First-principles data

Calculations on P substituting for O (site 2 of 3) in LaBiAl2O6 (Imm2) (16.7% P) with TASK (remark: doubtful) yield a total spin moment per cell of 0.028 μB and a max. atomic spin moment m$_{s}$ of 0.009 μB.
With r2SCAN, we obtain for the neutral $\mathrm{V_{Zn}}$ defect in ordered Cd$_{0.75}$Zn$_{0.25}$S (Cc, monoclinic) (32-atom cell) (remark: doubtful: the moment doesn't fit the electron count, so bands are partly filled on this k-mesh) a total spin moment per cell of 1.769 μB and a max. atomic spin moment m$_{s}$ of 0.273 μB.
Calculations on BaRh$_{2}$In(10$\bar{1}$0) surface (R$\bar{3}$m, rhombohedral) (6.7 Å film) with r2SCAN yield a work function φ of 3.21 eV.
With HSE06, we obtain for the neutral $\mathrm{Nb_{W}}$ defect (next to 4 Nb and 4 W) in NbW$_{3}$ (Fm$\bar{3}$m, cubic) (32-atom cell) a D(E) averaged from about 0.4 eV below to about 0.4 eV above E$_{F}$ of 0.352 states/eV per atom.